Q: What does r2SCAN+rVV10 give for the reaction [C4H7O2]* + Ru(tmm)(CO)3 → [C4H7O2]Ru(tmm)(CO)2* + CO (Ru(tmm)(CO)3 = tricarbonyl(trimethylenemethane)ruthenium) at a full inhibitor layer of butanoic acid (bound by nPrCOOH → C4H7O2* + ½ H2; 6.3 per nm²) on pristine Ru(0001) (1.57 nm² cell) (remark: not checked against measurements; from a constrained structure, not a true saddle)?
A: The transition-state energy (relative to the separated reactants) is 5.33 eV and the activation barrier (from the adsorbed state) is 5.69 eV.

Task: estimate the r2SCAN+rVV10 result for the reaction [C4H9S]* + Si(OH)(OtBu)3 → OH* + [C4H9S]Si(OtBu)3 (Si(OH)(OtBu)3 = tris(tert-butoxy)(hydroxy)silane) at a full inhibitor layer of butanethiol (bound by BuSH → C4H9S* + ½ H2; 6.1 per nm²) on pristine Cu(111) (1.48 nm² cell) (remark: not checked against measurements; a surface atom is drawn up, over an unknown barrier; an inhibitor lifts off the surface, over an unknown barrier; from a constrained structure, not a true saddle).
Answer: transition-state energy (relative to the separated reactants) 4.65 eV and activation barrier (from the adsorbed state) 5.22 eV

Q: What does r2SCAN+rVV10 give for the reaction [C4H9S]* + Ru(EtCp)2 → EtCp* + [C4H9S]Ru(EtCp) (Ru(EtCp)2 = bis(ethylcyclopentadienyl)ruthenium) at a full inhibitor layer of butanethiol (bound by BuSH → C4H9S* + ½ H2; 5.3 per nm²) on W(110), with half a layer of O in threefold hollows (2×1) (1.70 nm² cell) (remark: not checked against measurements; an inhibitor lifts off the surface, over an unknown barrier; from a constrained structure, not a true saddle)?
A: The transition-state energy (relative to the separated reactants) is 6.21 eV and the activation barrier (from the adsorbed state) is 6.86 eV.

Q: What does r2SCAN+rVV10 give for the reaction [C4H9S]* + ZnEt2 → Et* + [C4H9S]ZnEt (ZnEt2 = diethylzinc) at a full inhibitor layer of butanethiol (bound by BuSH + OH* → C4H9S* + H2O; 3.3 per nm²) on a-HfO2 with a surface OH coverage of 6.7 per nm² (1.19 nm² cell) (remark: not checked against measurements; from a constrained structure, not a true saddle; one patch of a glass that a learned potential made; the constraint may raise the top)?
A: The transition-state energy (relative to the separated reactants) is -0.10 eV and the activation barrier (from the adsorbed state) is 0.57 eV.

Q: What does HSE06-D3(BJ)//r2SCAN+rVV10 give for the reaction Co(CO)3(NO) → Co(CO)2(NO)* + CO at a full inhibitor layer of (dimethylamino)trimethylsilane (bound by SiMe3(NMe2) + H* → SiC3H9* + C2H7N; 2.8 per nm²) on a-SiO2 with a surface OH coverage of 4.1 per nm² (1.45 nm² cell) (remark: not checked against measurements; its electronic state is in doubt; one patch of a glass that a learned potential made; the slab has a lower form)?
A: The transition-state energy (relative to the separated reactants) is 0.95 eV, the activation barrier (from the adsorbed state) is 1.43 eV, the shift of the transition-state energy by the inhibitor (inhibited less uninhibited surface, each at its best site) is 0.33 eV, the reaction energy (from the separated reactants to the adsorbed products) is 0.96 eV and the reaction energy (from the separated reactants to the separated products) is 1.09 eV.

Task: estimate the optB88-vdW//r2SCAN+rVV10 result for the reaction Mo(cht)(CO)3 → C10H7MoO3* + H* (by C-H scission, on the surface's metal atoms; Mo(cht)(CO)3 = tricarbonyl(cycloheptatriene)molybdenum) at a full inhibitor layer of aniline (bound by aniline → C6H6N* + ½ H2; 4.5 per nm²) on bare TiN(100) (1.78 nm² cell) (remark: not checked against measurements; from a constrained structure, not a true saddle; other bonds change too).
Answer: transition-state energy (relative to the separated reactants) 4.09 eV, activation barrier (from the adsorbed state) 4.73 eV and shift of the transition-state energy by the inhibitor (inhibited less uninhibited surface, each at its best site) 4.54 eV